Calculated properties

CaNi2O5 [Pmmn, no. 59] by r2SCAN+U -> average phonon wavenumber 372 cm^-1, θD (from mean phonon frequency) 714 K, largest phonon band gap 117 cm^-1, zero-point energy 69.3 meV/atom, isochoric specific heat capacity (298 K) 0.632 J/(g K)
BiAsTeSe2 [R3m, no. 160] by r2SCAN+rVV10 -> centroid of the Bi-projected phonon DOS 76 cm^-1, centroid of the As-projected phonon DOS 114 cm^-1, centroid of the Te-projected phonon DOS 97 cm^-1, centroid of the Se-projected phonon DOS 121 cm^-1
ordered Mg0.5Zn0.5O [P3m1, no. 156] by r²SCAN -> centroid of the Mg-projected phonon DOS 328 cm^-1, centroid of the Zn-projected phonon DOS 182 cm^-1, centroid of the O-projected phonon DOS 435 cm^-1
plumboselite (Pb3O5Se) by r2SCAN+rVV10 -> centroid of the Pb-projected phonon DOS 88 cm^-1, centroid of the Se-projected phonon DOS 248 cm^-1, centroid of the O-projected phonon DOS 380 cm^-1
InAlO3 [P63/mmc] by r²SCAN -> centroid of the In-projected phonon DOS 181 cm^-1, centroid of the Al-projected phonon DOS 420 cm^-1, centroid of the O-projected phonon DOS 478 cm^-1
Ag2B2SeS3 [C2, no. 5] by r²SCAN -> centroid of the Ag-projected phonon DOS 76 cm^-1, centroid of the B-projected phonon DOS 533 cm^-1, centroid of the Se-projected phonon DOS 169 cm^-1, centroid of the S-projected phonon DOS 298 cm^-1
CoHfF6 [R-3] by r2SCAN+U -> centroid of the Co-projected phonon DOS 225 cm^-1, centroid of the Hf-projected phonon DOS 164 cm^-1, centroid of the F-projected phonon DOS 290 cm^-1
TiMnLa2S6 [P2_1/c, no. 14] by r²SCAN -> centroid of the La-projected phonon DOS 99 cm^-1, centroid of the Mn-projected phonon DOS 138 cm^-1, centroid of the Ti-projected phonon DOS 189 cm^-1, centroid of the S-projected phonon DOS 222 cm^-1
TlK2RbI4 [P2/m, no. 10] by r2SCAN+rVV10 -> centroid of the Rb-projected phonon DOS 74 cm^-1, centroid of the K-projected phonon DOS 104 cm^-1, centroid of the Tl-projected phonon DOS 39 cm^-1, centroid of the I-projected phonon DOS 56 cm^-1
MnScGe [P-62m, no. 189] by r²SCAN -> centroid of the Sc-projected phonon DOS 198 cm^-1, centroid of the Mn-projected phonon DOS 178 cm^-1, centroid of the Ge-projected phonon DOS 170 cm^-1
NiSr2TeO6 [I4/m, no. 87] by r2SCAN+U -> centroid of the Sr-projected phonon DOS 134 cm^-1, centroid of the Ni-projected phonon DOS 213 cm^-1, centroid of the Te-projected phonon DOS 269 cm^-1, centroid of the O-projected phonon DOS 412 cm^-1
AlCoMn2 [F-43m, no. 216] by r²SCAN -> centroid of the Mn-projected phonon DOS 219 cm^-1, centroid of the Co-projected phonon DOS 209 cm^-1, centroid of the Al-projected phonon DOS 304 cm^-1
C12H24Cl2CuMn2N4O8 [P-1, no. 2] by r2SCAN+rVV10 -> centroid of the N-projected phonon DOS 665 cm^-1, centroid of the H-projected phonon DOS 1718 cm^-1, centroid of the Cu-projected phonon DOS 189 cm^-1, centroid of the Mn-projected phonon DOS 191 cm^-1, centroid of the C-projected phonon DOS 877 cm^-1, centroid of the O-projected phonon DOS 486 cm^-1
RuErBa2O6 [Fm-3m, no. 225] by r²SCAN -> centroid of the Ba-projected phonon DOS 99 cm^-1, centroid of the Er-projected phonon DOS 150 cm^-1, centroid of the Ru-projected phonon DOS 272 cm^-1, centroid of the O-projected phonon DOS 383 cm^-1
CrB-type calcium monosilicide [Cmcm, no. 63] by r²SCAN -> centroid of the Ca-projected phonon DOS 173 cm^-1, centroid of the Si-projected phonon DOS 245 cm^-1
Cu4Zr3Si2 [P-62m, no. 189] by r²SCAN -> centroid of the Zr-projected phonon DOS 169 cm^-1, centroid of the Cu-projected phonon DOS 165 cm^-1, centroid of the Si-projected phonon DOS 322 cm^-1
magnesium bisulfate [P2_1/c, no. 14] by r²SCAN -> centroid of the Mg-projected phonon DOS 308 cm^-1, centroid of the H-projected phonon DOS 1631 cm^-1, centroid of the S-projected phonon DOS 693 cm^-1, centroid of the O-projected phonon DOS 519 cm^-1
Sc2Ba3O6 [I4/mmm, no. 139] by r²SCAN -> centroid of the Ba-projected phonon DOS 105 cm^-1, centroid of the Sc-projected phonon DOS 304 cm^-1, centroid of the O-projected phonon DOS 336 cm^-1
Ca3Al2Si2 [Immm] by r²SCAN -> centroid of the Ca-projected phonon DOS 155 cm^-1, centroid of the Al-projected phonon DOS 256 cm^-1, centroid of the Si-projected phonon DOS 232 cm^-1
Cs3CoBr5 [I4/mcm] by r2SCAN+U+rVV10 -> centroid of the Cs-projected phonon DOS 55 cm^-1, centroid of the Co-projected phonon DOS 181 cm^-1, centroid of the Br-projected phonon DOS 85 cm^-1
K2Ni3F8 [C2/m] by r2SCAN+U -> centroid of the K-projected phonon DOS 143 cm^-1, centroid of the Ni-projected phonon DOS 230 cm^-1, centroid of the F-projected phonon DOS 292 cm^-1
TiMnSr2O6 [Fm-3m, no. 225] by r2SCAN+U -> centroid of the Sr-projected phonon DOS 137 cm^-1, centroid of the Mn-projected phonon DOS 340 cm^-1, centroid of the Ti-projected phonon DOS 308 cm^-1, centroid of the O-projected phonon DOS 407 cm^-1
In2SrAs2 [P6_3/mmc, no. 194] by r2SCAN+rVV10 -> average phonon wavenumber 129 cm^-1, θD (from mean phonon frequency) 248 K, largest phonon band gap 12 cm^-1, zero-point energy 24.1 meV/atom, isochoric specific heat capacity (298 K) 0.257 J/(g K)
SrCaB5O9Cl·H2O [P1] by r²SCAN -> centroid of the Sr-projected phonon DOS 114 cm^-1, centroid of the Ca-projected phonon DOS 191 cm^-1, centroid of the H-projected phonon DOS 1681 cm^-1, centroid of the B-projected phonon DOS 889 cm^-1, centroid of the O-projected phonon DOS 564 cm^-1, centroid of the Cl-projected phonon DOS 139 cm^-1